Simulation summary

gaseous TaO2Br, name: bromodioxotantalum by binary-encounter-Bethe (BEB) theory on Hartree-Fock orbitals with an ωB97M-V threshold (remark: not checked against measurements; Hartree-Fock's electronic state may differ from DFT's) → k$_{iz}$ (Maxwellian, T$_{e}$ = 2 eV) 1.7e-16 m³/s, k$_{iz}$ (Maxwellian, T$_{e}$ = 3 eV) 1.7e-15 m³/s, k$_{iz}$ (Maxwellian, T$_{e}$ = 5 eV) 1.2e-14 m³/s, k$_{iz}$ (Maxwellian, T$_{e}$ = 10 eV) 6.8e-14 m³/s
Mo in place of one Ni atom 0.1 Å below the Ni/Si-terminated NiSi(010) surface, axes b < a < c by r2SCAN+rVV10 on rescaled rev-vdW-DF2 geometries (remark: the same calculation in rev-vdW-DF2 missed its lab check on pure metals) → substitution energy of Mo for Ni relative to solid Mo and ferromagnetic bulk Ni 1.29 eV, segregation energy relative to the equivalent site 5.0 Å below the surface (negative if this site is favored) -0.53 eV
polar orthorhombic (Pca21) Hf0.5Zr0.5O2 with Ti on 6.25% of the cation sites, (001) film at +2% biaxial strain, one quasi-random Hf15Zr15Ti2O64 cell, uniform polarization reversal with the polar and spacer layers swapping roles by HSE06 on r2SCAN+rVV10 geometries → theoretical band gap E$_{g}$ (at the transition state) 4.75 eV
Hf$_{2}$Si$_{2}$O$_{5}$N$_{2}$ (amorphous), reaction Si-N + NH3 → Si-NH2 + H-N of one molecule with one Si-N bond, one representative bond, length 1.72 Å, reacting Si center with 2 O and 2 N neighbors, departing N with 3 Si at 109° and 128° relative to the bond by PBE0-D3(BJ) on r2SCAN+rVV10 geometries (remark: a learned potential made the glass) → theoretical HOMO–LUMO gap at Γ of the initial molecule-free cell 4.96 eV, theoretical Γ-point band gap of the supercell in the pre-reaction complex 5.07 eV